Computed values

α-ZrNI (space group Pmmn), temperature: 900, bands: hse06, carriers: electrons, doping: 18; strained cells' stresses (r²SCAN+rVV10); longitudinal modulus CL as entered in AMSET: 79 GPa
tetragonal Ag2ZnSiTe4 (space group I-4), temperature: 300, bands: hse06, carriers: electrons, doping: 19; strained cells' stresses (r²SCAN); longitudinal modulus CL as entered in AMSET: 70 GPa
rhombohedral La3Cu3BiSb3 (space group R3c), temperature: 900, bands: hse06, carriers: holes, doping: 19; strained cells' stresses (r²SCAN); longitudinal modulus CL as entered in AMSET: 136 GPa
Cu2ZnGeTe4 (space group Pc), temperature: 600, bands: hse06, carriers: holes, doping: 19; strained cells' stresses (r²SCAN+rVV10); longitudinal modulus CL as entered in AMSET: 93 GPa